| Crystal | Space group | System | Functional | Remark | Result |
|---|---|---|---|---|---|
| polar o-HfO₂ with 9.38% of the cations replaced by Pb and 4.69% of the O sites left vacant as compensation | - | stress-free, one quasi-random Hf29Pb3O61 cell, single domain, axis 1 the long one and 3 along the polarization as counted from fluorite | GGA-PBEsol | not checked against measurements | elastic stiffness C11 294 GPa; elastic stiffness C22 290 GPa; elastic stiffness C33 308 GPa; elastic stiffness C23 91 GPa; elastic stiffness C13 82 GPa; elastic stiffness C12 99 GPa |
| substrate-free Hf₀.₅Zr₀.₅O₂ film 4 cation layers thick, cut parallel to the (110) plane of the tetragonal P42/nmc crystal | - | indexed on a 3.6 × 3.6 × 5.2 Å cell, Hf and Zr in alternate planes, in-plane lattice relaxed, with areas as cut, bare, held to its symmetry | HSE06 on r2SCAN+rVV10 geometries | this method missed its lab check; keeps its phase only while its symmetry is held; the k-mesh can miss a band edge | E_vac − E_VBM(bulk) averaged over both surfaces 9.11 eV |
| amorphous InGaZnO4 (cooled at 270 K/ps) | - | O atom (of a hydroxyl; neighbours In at 2.14 Å (which has 6 O), In at 2.45 Å (6 O); H at 0.970 Å; 0.97 Å from the defect) at interstitial H (charge -1; as a hydroxyl; nearest metals Zn at 2.5 Å, In at 2.7 Å, Ga at 2.9 Å, In at 3.0 Å and In at 3.0 Å) | r²SCAN | such values missed their lab check; a learned potential made the glass; it may ionize in a larger cell; metals trap two of the electrons, and in HSE06 such forms are almost never as stable as charge +1 | ¹⁷O quadrupolar coupling constant C_Q -6.13 MHz; EFG asymmetry parameter η 0.48 |
| amorphous oxide of In and Ga in the atomic ratio 3:1 | - | O atom (neighbours In at 2.02 Å (which has 6 O), In at 2.04 Å (5 O), In at 2.06 Å (4 O); 2.4 Å from the defect) at interstitial H (charge -1; as H on metal; nearest metals In at 1.9 Å, In at 2.0 Å, In at 3.2 Å, In at 3.4 Å and In at 3.5 Å) | r²SCAN | not checked against measurements; a learned potential made the glass; usually not the lowest form at this charge; without the cell's charged background, about 0.2 eV higher per unit of positive charge; with the core hole its sign may differ | initial-state O 1s core-level shift (CLS) from the mean O binding energy in the defect-free film -0.65 eV; initial-state contribution to the O 1s binding energy shift, referenced to the same atom with no defect present -0.72 eV |
| 4H-SiC | P63mc | Ni on Si's site, 4H polytype, charge 0, spin 1, on the hexagonal site of Si, about Cs symmetry, nucleus: Si with 4 C at 1.88 to 1.89 Å, 3.1 Å from the atom with the most spin, mean of 2 alike | HSE | the isotropic part lacks core polarization | ²⁹Si A-tensor principal component of least magnitude -5.52 MHz; ²⁹Si A-tensor principal component of second-largest magnitude -5.89 MHz; ²⁹Si A-tensor eigenvalue of greatest magnitude -7.99 MHz |
| the reaction NH3* + Cl* → NH2* + HCl* on Al-terminated γ-TiAl(110) | - | - | harmonic transition-state theory on rev-vdW-DF2 | this method missed its lab check on barriers | log10 of the backward rate constant in site⁻¹ s⁻¹ at 300 °C and unit coverages 8.1 |
| gaseous Mo(vinyl)F5 | - | name: pentafluoro(vinyl)molybdenum | ωB97M-V//ωB97X-D3(BJ) | - | C 2p AO contribution to the ionized MO (vertical ionization) 89 %; F 2p AO contribution to the ionized MO (vertical ionization) 5 %; fraction of the orbital vacated by vertical ionization not spanned by the occupied free-atom shells 5 %; root-mean-square (RMS) radius of the orbital from which the electron is removed in vertical ionization 1.4 Å |
| freestanding (-101)-oriented monoclinic ZrO₂ (P21/c) thin film with a thickness of 6 cation layers | - | bare | r2SCAN+rVV10 | not checked against measurements; the k-mesh can miss a band edge | ionization energy averaged over both surfaces 6.75 eV; electron affinity averaged over both surfaces 2.36 eV; theoretical band-gap energy (counting any surface states) 4.40 eV |
| beta-Si₃N₄ | - | germanium-on-nitrogen substitution, on the N site with 3 Si neighbours at a mean 1.73 Å, net spin 0 μB at charge +3 and 1 μB at charge +2, in a metastable form at charge +3 | HISS | a lower electronic state was found; one charge is never the lowest (negative U); one vibration describes it poorly; such barriers missed their lab check, and real ones can be far lower | classical barrier to hole trapping by the defect in charge state +2, from configuration-coordinate curves 0.27 eV; Marcus barrier for valence-band hole capture by the +2 charge state 0.20 eV |
| substitutional I atom in the top layer of Rh(110) | - | I relaxes off the site | rev-vdW-DF2 | this method missed its lab check on pure metals; metastable, as the impurity lies lower away from the site | incorporation energy of I in place of Rh (I supplied by gaseous HI minus ½ H₂, displaced atom going to crystalline Rh) -1.74 eV; ΔE_seg (this site minus the equivalent site at 5.2 Å depth) -3.94 eV |
| non-crystalline In–Ga–Zn oxide with [In]:[Ga]:[Zn] = 5:1:3 | - | O atom (bonded to 3 In and 1 Ga at 1.86 to 2.44 Å), defect-free, quenched sample 2 | HSE06 on r2SCAN geometries | such values missed their lab check; a learned potential made the glass; the sign means little, as η is near 1 | ¹⁷O quadrupolar coupling constant C_Q 3.22 MHz |
| bare alpha-Al₂O₃ (0001) | - | F atom (bonded to W; one of 4 alike) of intact adsorbed WF6, coverage 0.73 per nm² | r2SCAN ΔSCF on r2SCAN+rVV10 geometries | not checked against measurements; partly dissociated, with a bond stretched by over 18%; at best metastable, as a reacted form is lower; a bond of the surface opens; less sure, as electrons probably drifted into a level that the hole pulls down | F 1s XPS chemical shift referenced to the F atom bonded to W in the free WF₆ molecule -2.76 eV; final-state component ΔE_final of the F 1s shift from F bonded to W in WF₆ gas -1.19 eV |
| CH₃CHCHCH* -> CH₃CCHCH* + H* on PtSi(011) with Si termination, in the b < a < c setting | - | - | rev-vdW-DF2 | the barrier may be too low, as DFT didn't follow the whole path | transition-state C–H bond length for the bond being broken 1.82 Å; rigid-slab imaginary frequency at the first-order saddle point, given as a positive number 599 1/cm; Bader charge on the adsorbate in the transition state (net) -1.23 e; ZPE(TS) − ZPE(reactant state) -0.15 eV |
| the reaction Mo(NH2)I2* → MoI2* + NH2* on Mo/N-terminated β-Mo2N(001) | - | - | RPBE//rev-vdW-DF2 | the program warned about an electronic state; the barrier may be far too high, as the path may not begin at the reactant's lowest pose | Ea from the adsorbed reactant 0.73 eV |
| hcp Ru(0001) / 7.2 F atoms per nm² / CsCl-type RuAl(110) junction | - | listed from the bottom up, matched at 15:8 surface cells, strained by up to 2%, close-packed rows parallel | PBEsol + Landauer transport | the same calculation in r2SCAN missed its lab check on sharp joins of pure metals; an idealized interface; its magnetic state is unsure; a lower structure may exist | AR_↑ 3.76 fΩ m²; spin-down RA product 3.76 fΩ m² |
| gas-phase ion-pair dissociation e⁻ + SiBr₂I → SiBrI⁺ + Br⁻ + e⁻ | - | - | ωB97M-V//ωB97X-D3(BJ) | not checked against measurements | 0 K thermochemical threshold energy 7.82 eV |
| interstitial oxygen in amorphous indium gallium zinc oxide (In:Ga:Zn = 1:3:2) | - | at a site where it rests at charge 0 as a peroxide ion, with O bonded to Ga at 1.87 Å, Zn at 2.07 Å, and O bonded to In at 2.19 Å, In at 2.25 Å | r²SCAN | a learned potential made the glass; not checked against measurements, and a related check on crystals missed; a single hole may be bound too weakly; one site in one model | defect correlation energy U_eff -0.25 eV |
| GaN(10-10) surface terminated by one NH₂ per top-layer Ga and one H per top-layer N | - | reaction N-H* + HfCl4 → N-HfCl3* + HCl (first ligand exchange), 0.99 nm² cell | ωB97M-V//r2SCAN+rVV10 | r2SCAN+rVV10 missed its lab check on barriers; a higher saddle may lie on the way | energy barrier measured from the adsorbed state 1.05 eV; ETS relative to separated reactants -1.56 eV; reverse barrier from the adsorbed products 0.44 eV; overall barrier height, largest energy difference between any state and a later, higher one, counting desorption 2.23 eV |
| the aqueous cleavage of the Si-C bond of Si(OSiH3)3-CH3 (a cluster model of a low-k organosilicate) by two HF | - | 3 further explicit waters, etchant at 1 mol/L, its parts already together, an alternative to the lowest path found, associative path | LC-ωPBE-D3(BJ)/SMD//B3LYP-D4 | this method missed its lab check | effective activation Gibbs energy at 25 °C (maximum rise above the lowest preceding minimum, reactants included) 185.2 kJ/mol |
| Al(111) (clean surface) | - | surface Al atom (bonded to 6 Al, and to Cl of the adsorbate; 0.6 Å above the adsorbate-free surface's top heavy atom; one of 2 alike) beside the adsorbed product of the step MoCl4* → MoCl3* + Cl* (earlier: MoCl5 dissociates at its bond to Cl), coverage 0.91 per nm² | r2SCAN ΔSCF on r2SCAN+rVV10 geometries | its lab check passed, but had no case like this; the product may have lower forms | Al 2p3/2 BE (vs. EF, one-point calibration to experiment) 72.91 eV; EB(Al 2p3/2) − EB(substrate Al 2p3/2) 0.26 eV; initial-state contribution to the Al 2p3/2 core-level shift relative to the substrate peak 0.34 eV; final-state contribution to the Al 2p3/2 core-level shift relative to the substrate peak -0.08 eV |
| gaseous OsMe | - | name: methylosmium | ωB97X-D3(BJ) | - | osmium–carbon distance 2.006 Å |
| 2-atom iridium cluster on the (111) surface of silver | - | unreacted with the surface | r2SCAN+rVV10 | this method missed its lab check | energy of the heaped or upright form less the flat-lying form 1.65 eV |
| HfCp2Cl2 adsorbed on Mo(110), with half a layer of O in threefold hollows (2×1) | - | coverage 0.89 per nm², intact | r2SCAN+rVV10 | - | surface preparation energy (distortion to the adsorption geometry) 0.48 eV; distortion energy of the adsorbate, E_dist,ads 1.47 eV; interaction energy of the deformed adsorbate and surface -3.84 eV; change in nonlocal dispersion energy on adsorption -1.03 eV |
| glassy In₂O₃ | - | O atom (bonded to 4 In; 2.92 Å from the defect) at an O vacancy holding one H (charge +1; as H on metal; the missing O was bonded to 3 In; nearest metals In at 2.1 Å, In at 2.3 Å, In at 3.1 Å, In at 3.7 Å and In at 3.9 Å) | r²SCAN | such values missed their lab check; a learned potential made the glass; includes a lasting rearrangement of the glass | ¹⁷O quadrupolar coupling constant C_Q -3.19 MHz; EFG asymmetry parameter η 0.44 |
| (111) surface of TiN with a full oxygen overlayer where the next nitrogen layer would lie and hydrogen on every third oxygen atom | - | O atom (bonded to C, and to Ti of the surface; accepting an H bond from O) of intact adsorbed hexafluoroacetylacetone (enol), coverage 1.08 per nm² | PBEsol ΔSCF on r2SCAN+rVV10 geometries | its lab check passed, but had no case like this; an idealized termination; a bond of the surface opens | O 1s BE (vs. EF, one-point calibration to experiment) 531.60 eV |
| non-crystalline In–Ga–Zn oxide with [In]:[Ga]:[Zn] = 1:1:4 | - | O atom (bonded to 1 Ga and 3 Zn; 3.04 Å from the defect) at an O vacancy (charge 0; the missing O was bonded to 1 Ga and 3 Zn; nearest metals Zn at 1.5 Å, Ga at 1.6 Å, Zn at 2.2 Å, Zn at 2.6 Å and Zn at 2.8 Å) | LAK on r2SCAN geometries | such values missed their lab check; a learned potential made the glass; includes a lasting rearrangement of the glass | ¹⁷O quadrupolar coupling constant C_Q -2.40 MHz |
| the gas-phase reaction SbH2(NEtMe) → SbH2(NHMe) + C2H4 | - | - | CCSD(T)//PBE0-D3(BJ) | not checked against measurements | ΔH(298 K) of reaction 74.6 kJ/mol |
| polar orthorhombic HfO₂ (space group 29) with a cation-site Ce fraction of 12.5% | - | (111) film at -2% biaxial strain, one quasi-random Hf28Ce4O64 cell, single domain, axis 1 the long one and 3 along the polarization as counted from fluorite | r²SCAN | not checked against measurements | piezoelectric stress coefficient e33 -1.66 C m⁻²; piezoelectric stress coefficient e31 -1.36 C m⁻²; piezoelectric stress coefficient e32 -1.41 C m⁻²; piezoelectric stress coefficient e15 -0.12 C m⁻²; piezoelectric stress coefficient e24 0.72 C m⁻² |
| substitutional vanadium at the Zr site in free-standing monolayer 1T-ZrS₂ | - | - | HSE | a hybrid suits the metal reservoir poorly; a lower bound, as the guest's own compounds aren't counted; not checked against measurements | formation energy of the neutral defect under Zr-rich conditions, with μ_V referenced to bcc V 2.62 eV; formation energy of the neutral defect under S-rich conditions, with μ_V referenced to bcc V -2.67 eV |
| a free-standing (110) film of 10 cation layers cut from rock salt (Fm-3m) MgO | - | 2×2 cell, with 2 × (O replaced by NH) on each face per 50 Å² cell | r2SCAN+rVV10 | not checked against measurements; sensitive to the arrangement of H | average bond distance in metal layer 7 counting from the face with the higher vacuum energy 2.093 Å; average bond distance in metal layer 8 counting from the face with the higher vacuum energy 2.093 Å; average bond distance in metal layer 9 counting from the face with the higher vacuum energy 2.097 Å; average bond distance in metal layer 10 counting from the face with the higher vacuum energy 2.044 Å |
| Cu₂O(100) at a bridging OH coverage of 5.6 nm⁻² (a proxy for the native oxide on Cu) versus amorphous SiO₂ at a surface OH coverage of 4.1 nm⁻² | - | initial uptake of (2,4-dimethylpentadienyl)(ethylcyclopentadienyl)ruthenium with no inhibitor, precursor at 10 Pa | transition-state theory on optB88-vdW//r2SCAN+rVV10 (no better than guessing on published processes) | r2SCAN+rVV10 missed its lab check on sticking probabilities; first steps on ideal surfaces, not a film's selectivity; one patch of a glass that a learned potential made; the slab has a lower form; this approach missed its lab check on selectivity; uptake on SiO2 is rough; uptake on oxidised Cu may be too low | log10 of the uptake rate on oxidised Cu over that on SiO₂ at 250 °C -2.4; log10 of the uptake rate on oxidised Cu over that on SiO₂ at 350 °C -3.1 |
| gaseous Zr(vinyl)Cl3 | - | name: trichloro(vinyl)zirconium | binary-encounter-Bethe (BEB) theory on Hartree-Fock orbitals with an ωB97M-V threshold | not checked against measurements; Hartree-Fock's electronic state may differ from DFT's | total EI cross section (100 eV) 16.6 Å²; total EI cross section (200 eV) 13.0 Å²; total EI cross section (500 eV) 7.58 Å²; total EI cross section (1000 eV) 4.57 Å² |